| crystal | space group | system | functional | remark | work function [eV] | experiment |
|---|---|---|---|---|---|---|
| TaNbN (11-20) surface | P3m1 | film thickness 6.2 Å | DFT (PBEsol) | - | 3.7 | - |
| MoReSe<sub>4</sub> | Cm | atomically thin sheet, 2-layer stack | DFT-LDA | - | 4.5 | - |
| orthorhombic NiGe (010) surface | Pnma | film thickness 6.9 Å | optB88-vdW | - | 4.6 | - |
| Janus PtSSe | P3m1 | sheet, 4 layers | PBE+D3(BJ) | doubtful | 5.6 | - |
| SrCu2Sb2 | P4/nmm | (100) surface, 4.5 Å film | DFT (PBEsol) | - | 3.9 | - |
| Ta2NbSi6 | C222 | (001) surface, 6.6 Å film | DFT (PBEsol) | - | 4.3 | - |
| AuAsTe<sub>2</sub> (11-20) surface | P3m1 | film thickness 9.4 Å | DFT (PBEsol) | - | 4.5 | - |
| L12 FeNi<sub>3</sub> (111) surface | Pm-3m | film thickness 6.0 Å | DFT (PBE) | - | 4.8 | - |
| rock-salt NiO (001) surface | - | film thickness 6.3 Å | DFT (PBE) | not the ground state | 4.4 | NiO (NaCl type, Fm-3m): work function 5.55 eV |
| Ca<sub>2</sub>CuO<sub>2</sub>Cl<sub>2</sub> (100) surface | I4/mmm | film thickness 7.7 Å | DFT (PBEsol) | - | 5.1 | - |
| SnSb (110) surface | P4/mmm | film thickness 8.7 Å | PW91 | - | 3.9 | - |
| FeSb2 | - | (010) film, about 13 Å thick | DFT (PBE) | doubtful | 4.6 | - |